According to r²SCAN, Rb3CdPb4 (Pmmn) has a number of electrons in occupied 4p states per Rb atom of 6.0, a Rb 4p-band center vs. EF (occupied states) of -13.26 eV, a number of electrons in occupied 4d states per Cd atom of 10, a Cd 4d-band center vs. EF (occupied states) of -9.55 eV, a number of electrons in occupied 6s states per Pb atom of 1.8 and a Pb 6s-band center vs. EF (occupied states) of -8.67 eV.
According to r2SCAN+rVV10, C14H12N4PbS2 (Pc) has a number of electrons in occupied 2p states per N atom of 3.6, a centre of gravity of the occupied N 2p states with respect to the top of the valence band of -3.72 eV, a number of electrons in occupied 1s states per H atom of 0.7, a centre of gravity of the occupied H 1s states with respect to the top of the valence band of -5.77 eV, a number of electrons in occupied 3p states per S atom of 4.3 and a centre of gravity of the occupied S 3p states with respect to the top of the valence band of -1.89 eV.
At the r²SCAN level, Ga4SnS7 (Pc) shows a number of electrons in occupied 3p states per S atom of 4.6 and a centre of gravity of the occupied S 3p states with respect to the top of the valence band of -2.44 eV.
According to r²SCAN, Mn4AuZnN2 (Amm2) has a number of electrons in occupied 3d states per Mn atom of 5.5, a Mn 3d-band center vs. EF (occupied states) of -3.22 eV, a number of electrons in occupied 5d states per Au atom of 9.7, an Au 5d-band center vs. EF (occupied states) of -4.90 eV, a number of electrons in occupied 3d states per Zn atom of 10 and a Zn 3d-band center vs. EF (occupied states) of -7.43 eV.